{"formula": "single P adatom on clean NiSi(010) (Pnma setting with b as the shortest axis)", "xc": "r2SCAN+rVV10", "remark": "probably depends on the cell's size; the thin slab distorts; the surface is metastable, as it has a lower form", "nearest-neighbor Si distance at the saddle point of the minimum-barrier hop [Å]": 2.23, "zTS − z_top(clean) for the lowest-barrier hop [Å]": 1.62, "Bader charge at the transition state of the lowest-barrier hop [e]": -1.13, "absolute Hirshfeld spin moment of the adatom at the saddle point of the easiest hop [Bohr magnetons]": 0.00}